silver zinc indium telluride (AgZn₂InTe₄) (I4̄2m) by r²SCAN, harmonic -> root-mean-square displacement of In along one axis at 298 K by r2SCAN 0.1217 Å
zinc indium aluminum oxide (Zn₃InAlO₆) (R3m) by r²SCAN, harmonic -> root-mean-square displacement of In along one axis at 298 K by r2SCAN 0.0675 Å